crystal  symmetry  system  functional  net spin moment of the cell [μB]  largest spin moment on one atom [μB]
Cs3MnF7  P4/mbm  substitutional strontium impurity at the cesium site (SrCs) (10-fold site), 1 in every 12 substituted  PBEsol+U  13  3.377